Calculated properties

- ZnCdGeSiO6 [Pc]: MACE-MPA-0 (machine-learned potential) polycrystalline transverse sound velocity 4.027 km/s, Debye temperature from elastic constants 627.3 K
- Zr4Si5Ge3 [Cm]: MACE-MPA-0 (machine-learned potential) polycrystalline transverse sound velocity 4.202 km/s, Debye temperature from elastic constants 534.5 K